| Formula | Space group | System | Method | Remark | Highest zone-center phonon frequency [cm-1] |
|---|---|---|---|---|---|
| rhombohedral CsLi2BiBr6 | R-3 | - | DFT-r2SCAN | without LO-TO splitting | 246 |
| Ta2Nb3Mn | R-3m | - | MACE-MPA-0 (machine-learned potential) | without LO-TO splitting | 304 |
| hexagonal YSH | P6_3/mmc | +2% biaxial strain in the (11-20) plane | PET-OMat-S (machine-learned potential) | without LO-TO splitting | 1159 |
| orthorhombic selenious anhydride | P2_12_12_1 | - | DFT-PBEsol | without LO-TO splitting | 926 |
| CdZn3SeTe3 | Amm2 | -0.5% biaxial strain in the (010) plane | DFT-PBEsol | without LO-TO splitting | 197 |
| orthorhombic ZnYAl4 | Immm | - | SevenNet-l3i5 (machine-learned potential) | without LO-TO splitting | 325 |
| MoSi2-type Ti2Pd | I4/mmm | +1.5% biaxial strain in the (110) plane | DFT-HSE06 | without LO-TO splitting | 319 |
| monoclinic tungstia | P2_1/c | - | PET-OMat-S (machine-learned potential) | doubtful; without LO-TO splitting | 1012 |